DFT results

Within DD-PBE0, molecular O2 at an interstitial site in a-InGaZnO4 (site beside a cavity, triplet O2 when q = 0, no metal–O bond at either end) (remark: a learned potential made the glass; not checked against measurements, and a related check on crystals missed; one site in one model; includes a lasting rearrangement of the glass) is found to have a transition level below conduction band (0/-2) of 0.79 eV, a transition level below conduction band (0/-1) of 0.79 eV and a transition level below conduction band (-1/-2) of 0.79 eV.